DFT results

| Compound | Symmetry | Case | Theory | Remark | Result |
|---|---|---|---|---|---|
| trigonal Mg3Pt2 | No. 164 | - | HSE06 | - | volume 18.5 Å³/atom |
| CoPdNi4 | C2/m | - | PBEsol | - | theoretical band gap 0.00 eV |
| tetragonal ZnPd2Co | No. 99 | +1.5% biaxial strain in the (001) plane, other dimensions held | r2SCAN | - | mean in-plane stress, positive in tension 4.929 GPa |
| NiPtO4 | P-3m1 | -1% uniaxial strain along [0001] | TM | doubtful: the gap is so narrow that the bands may be inverted | hole mass (harmonic mean over directions) 2.416 m_e |
| monoclinic Cd3Ag2Au4 | No. 12 | - | PET-OMAD-S (machine-learned potential) | - | volume 18.0 Å³/atom |
| CuPt-ordered Ga2PAs | No. 160 | at 1 GPa | r2SCAN | without LO-TO splitting | highest zone-center phonon frequency 362 cm-1 |
| Nb2Pt2Se5Te3 | P3m1 | - | rev-vdW-DF2 | - | volume 23.5 Å³/atom |
| rhombohedral GaCdSbTe | No. 160 | - | PET-OMAD-S (machine-learned potential) | - | volume 31.2 Å³/atom |
| FePb | P6/mmm | spins parallel | WC | - | net magnetic moment 1.21 μB/atom |
| orthorhombic Cd3GeS3Te | No. 38 | -4.5% biaxial strain in the (001) plane | r2SCAN | - | mean electron effective mass 0.34 m_e |
| rhombohedral Ga4Te2SeS | No. 160 | - | r2SCAN+D3(BJ) | - | density 5.038 g/cm³; mean distance to the nearest neighbour 2.480 Å; lattice constant a 3.883 Å; lattice constant c 48.86 Å; mean distance from the Ga site to its 4 nearest neighbours 2.508 Å |
| orthorhombic Sn6Mn | No. 63 | - | PBEsol+DMFT | - | largest lasting moment of a d shell in the paramagnet 3.521 μB; largest instantaneous moment of a d shell 3.671 μB |
| rhombohedral AlGa6Sb6As | No. 160 | at 2 GPa | r2SCAN | - | theoretical band gap 0.00 eV |
| monoclinic BiMn2Na3O6 | No. 12 | at 10 GPa | PBEsol | - | net magnetic moment 0.00 μB/atom |
| cubic CoZrLiSi | No. 215 | - | MGGAC | - | net magnetic moment 0.23 μB/atom |
| tetragonal Sn2InLu | No. 129 | +3% shear strain between [110] and [001] | r2SCAN | - | mean distance to the nearest neighbour 3.105 Å; shortest distance from Sn to its first shell of neighbours 3.103 Å; longest distance from Sn to its first shell of neighbours 3.495 Å |
| antiperovskite Sc3InN | Pm-3m | at 6 GPa | LAK | - | density of states within about 0.2 eV of the Fermi level 0.478 states/eV per atom |
| rhombohedral Mn3CdSe2Te2 | No. 160 | at 0.5 GPa | PBEsol | not the ground state | net magnetic moment 1.83 μB/atom |
| trigonal Mg2HgS2Se | No. 156 | - | LDA | - | hole mass (harmonic mean over directions) 0.247 m_e |
| cubic PdRb2H6 | No. 225 | - | LDA | - | formation energy -0.37 eV/atom |
| orthorhombic Pt3NiTe4 | No. 69 | +3% biaxial strain in the (001) plane | MACE-MPA-0 (machine-learned potential) | - | energy relative to the unstrained cell 10.90 meV/atom; mean in-plane stress, positive in tension 2.217 GPa |
| trigonal HgO | No. 154 | -0.75% biaxial strain in the (10-10) plane | vdW-DF-C09 | - | mean electron effective mass 1.73 m_e |
| tetragonal GaAg2Ca3 | No. 123 | +1% biaxial strain in the (100) plane | r2SCAN | - | density of states within about 0.2 eV of the Fermi level 0.568 states/eV per atom; energy relative to the unstrained cell 1.293 meV/atom; mean in-plane stress, positive in tension 0.849 GPa |
| WNi3 | P21/m | - | PBEsol | - | formation energy -0.12 eV/atom |